{"formula": "magnesium interstitial in amorphous Ti35Al15N50", "case": "initially placed in the largest voids and relaxed, averaged over sites", "xc": "r2SCAN", "remark": "this method missed its lab check; a learned potential made the glass; an estimate, as the glass settled further at some sites; single hops understate the barrier to diffusion", "E_sol at the saddle point of the easiest hop, referenced to bulk Mg [eV]": 1.60}
{"formula": "magnesium interstitial in amorphous TiN", "case": "initially placed in the largest voids and relaxed, averaged over sites", "xc": "r2SCAN", "remark": "this method missed its lab check; a learned potential made the glass; an estimate, as the glass settled further at some sites; single hops understate the barrier to diffusion", "E_sol at the saddle point of the easiest hop, referenced to bulk Mg [eV]": 2.02}
{"formula": "tin interstitial in amorphous NbN", "case": "initially placed in the largest voids and relaxed, averaged over sites", "xc": "r2SCAN", "remark": "this method missed its lab check; a learned potential made the glass; an estimate, as the glass settled further at some sites; the glass settled further at some sites; single hops understate the barrier to diffusion", "E_sol at the saddle point of the easiest hop, referenced to bulk Sn [eV]": 3.95}
{"formula": "an extra Mg atom in amorphous Ru80P20", "case": "relaxed from the largest voids, mean over sites", "xc": "RPBE on r2SCAN geometries", "remark": "not checked against measurements; a learned potential made the glass; other atoms move most in some hops; some hops end in hardly any well", "E_sol at the saddle point of the easiest hop, referenced to bulk Mg [eV]": 1.72}
{"formula": "an extra Hf atom in amorphous W39Si23N38", "case": "relaxed from the largest voids, mean over sites", "xc": "RPBE on r2SCAN geometries", "remark": "the same calculation in r2SCAN missed its lab check; a learned potential made the glass; the glass settled further at some sites; other atoms move most in some hops; some hops don't start from their lowest state; an estimate, as the glass settled further at some sites; single hops understate the barrier to diffusion", "E_sol at the saddle point of the easiest hop, referenced to bulk Hf [eV]": 0.19}
{"formula": "an extra Mg atom in amorphous Ta4N5", "case": "relaxed from the largest voids, mean over sites", "xc": "RPBE on r2SCAN geometries", "remark": "the same calculation in r2SCAN missed its lab check; a learned potential made the glass; the glass settled further at some sites; an estimate, as the glass settled further at some sites; other atoms move most in some hops; single hops understate the barrier to diffusion", "E_sol at the saddle point of the easiest hop, referenced to bulk Mg [eV]": 1.22}